Computed values

Calculations on CrO(OH) [P213] with GGA-PBE yield a calculated Eg of 1.6 eV. When CrO(OH) (phase not stated) is measured, the optical gap is 3.0 eV (n-type inner layer of passive film on Cr, pH 8.5 buffer, photocurrent spectroscopy).